Simulation summary

formula & case & theory & remark & Ar kinetic energy after reflection [eV] & E$_f$/E$_i$ of the scattered Ar [%] & exit angle of the scattered Ar from the surface normal [°] & change in flight direction of the Ar projectile on reflection [°] \\
\hline
rearranged amorphous Si$_3$N$_4$ with NH$_2$ and NH groups & one impact of a neutral 50 eV Ar atom, incident at 55° from the normal, on a line that passes 1.34 Å from H 2.4 Å below the top and 1.36 Å from N 3.0 Å below the top, slab at 0 K & r2SCAN molecular dynamics & not checked against measurements; one trajectory, not a mean; a learned potential made the glass & 12.47 & 24.9 & 64 & 79 \\